First-principles data

A neutral H vacancy in fluorite-type LuH2 (Fm-3m) (24-atom cell) was studied in r2SCAN, where its density of electronic states g(E) within roughly 0.4 eV on either side of the Fermi level equals 0.216 states/eV per atom.
C1 N1 Zr3 (R-3) was studied in r²SCAN+D3(BJ)-ATM, where its density of electronic states g(E) within roughly 0.4 eV on either side of the Fermi level equals 0.573 states/eV per atom.